stannite Ag2ZnSnTe4 / r2SCAN+rVV10 (remark: without LO-TO splitting) / highest zone-center phonon: 191 cm-1
Ca3AlN3 [P21/c, no. 14] / r2SCAN / energy above hull: 0.0 meV/atom / cohesive energy: 4.67 eV/atom / density: 3.09 g/cm³ [experiment: density 2.993 g/cm³ (monoclinic, single crystal, calculated from X-ray cell)]
Li2TiF6 [P42/mnm], holes / r2SCAN with spin–orbit coupling / Seebeck coefficient at 300 K (doping 1e+18 per cm³): 661 μV/K / Seebeck coefficient at 300 K (doping 1e+19 per cm³): 462 μV/K / Seebeck coefficient at 300 K (doping 1e+20 per cm³): 267 μV/K / Seebeck coefficient at 300 K (doping 1e+21 per cm³): 99 μV/K
YSbSe3 [P21/m, no. 11] / HSE06 / electronic permittivity: 8.23 / refractive index: 2.87 / birefringence: 0.586 / reflectance below the gap: 0.233 / electronic polarisability: 23.9 Å³ per formula unit
La3ScO6 [R-3], electrons / r2SCAN with spin–orbit coupling / highest power factor over relaxation time (300 K): 11 ×10¹⁰ W/(m K² s) / highest power factor over relaxation time (600 K): 19 ×10¹⁰ W/(m K² s) / highest power factor over relaxation time (900 K): 24 ×10¹⁰ W/(m K² s)
BaAg2SiTe2Se2 [C2, no. 5] / r2SCAN with spin–orbit coupling (remark: The undoped crystal's own electrons and holes change the coefficient by 10 μV/K or more up to 10¹⁸ per cm³ at 600 K and up to 10¹⁹ at 900 K, and the second set's often at heavier doping and lower temperature too. Those values hang on the gap, and on giving electrons and holes the same relaxation time. r2SCAN usually makes a gap too narrow. HSE06 gives these bands a gap of 0.93 eV) / undoped Seebeck coefficient (third, 300 K): 131 μV/K / undoped Seebeck coefficient (third, 600 K): 80 μV/K / undoped Seebeck coefficient (third, 900 K): 67 μV/K
MgCdTe2 [Pm, no. 6] / r2SCAN+rVV10 / mean on site force constant (Mg): 77 N/m / mean on site force constant (Cd): 76 N/m / mean on site force constant (Te): 92 N/m
V5O12 [C2, no. 5] / r2SCAN+U and HSE06 (remark: signs depend on the cell's orientation) / piezoelectric stress coefficient (e14): 0.18 C/m² / piezoelectric stress coefficient (e16): -0.09 C/m² / piezoelectric stress coefficient (e21): 0.22 C/m² / piezoelectric stress coefficient (e22): -0.55 C/m² / piezoelectric stress coefficient (e23): -0.37 C/m² / piezoelectric stress coefficient (e25): 0.05 C/m²